Computed values

r2SCAN run on near-interfacial V_O in an amorphous Al2O3/InGa3Zn2O8 bilayer, both layers amorphous, 2.0 Å into the amorphous Al2O3 from interface 1, total charge +1, reaction: H in the O vacancy → the vacancy + H on a nearby anion (remark: one path at one site in one model; the products have a lower arrangement; not checked against measurements) finished: reverse barrier = 0.89 eV, ΔE_rxn = 1.53 eV
r2SCAN+rVV10 run on free-standing brookite TiO2 nanosheet with (111) faces and 2 cation layers, indexed on a 9.2 × 5.4 × 5.1 Å cell, bare (remark: not checked against measurements) finished: effective coordination number in cation layer 1, counted from the surface with the higher vacuum level = 4.9, effective coordination number in cation layer 2, counted from the surface with the higher vacuum level = 4.6
HSE06 on r2SCAN geometries run on Ga2O3 (amorphous), Ga atom (bonded to 4 O at 1.82 to 1.90 Å), defect-free, quenched sample 2 (remark: such values missed their lab check; a learned potential made the glass; the sign means little, as η is near 1) finished: C_Q (e²qQ/h) of ⁷¹Ga = -9.1 MHz
r2SCAN + T-matrix and Boltzmann transport run on wurtzite AlN in P63mc, interstitial Na, charge +1, no free-carrier scattering, 1e20 defects/cm³, averaged over directions (remark: this method missed its lab check on dopants that give free carriers; the defect's scattering is probably a little low) finished: κ_L at 200 K = 369 W/mK, κ_L at 400 K = 155 W/mK, κ_L at 600 K = 101 W/mK
rev-vdW-DF2 run on the reaction SiBr2Cl* → SiBrCl* + Br* on Si-terminated NbSi2(10-12) finished: length of the breaking Si-Br bond in the transition state = 3.13 Å, magnitude of the TS imaginary frequency with the slab atoms held fixed = 47 cm⁻¹, net atomic Bader charges summed over the adsorbate in the transition state = -0.65 e, zero-point energy correction to the forward activation energy = -0.01 eV
optB88-vdW//rev-vdW-DF2 run on CH3CH* → CH2CH* + H* on the Si-terminated C54-TiSi2(111) surface (remark: the same calculation in rev-vdW-DF2 missed its lab check) finished: transition-state energy relative to the adsorbed reactant = 0.67 eV
ωB97X-D3(BJ) run on product complex (PC) for the ligand exchange SiF4(g) + Al(C2H5)3(g) → SiF3CH2CH3(g) + Al(C2H5)2F(g), singlet finished: S − ΣS(free reactants) at 298 K, 1 bar = -142.1 J/(mol K), F–Al distance for the extra bond between the two reactants = 2.07 Å, Mayer bond order of the additional F–Al bond between the two reactants = 0.26, Hirshfeld charge of the first reactant fragment = -0.15 e
DD-r2SCAN run on baddeleyite-type HfO2, Mo replacing Hf, in its lowest form at each charge (remark: not checked against measurements) finished: charge-state -1 relaxation volume, Fermi level pinned to the valence band edge = 4.0 Å^3, V_rel (q = -1, E_F = CBM) = 2.7 Å^3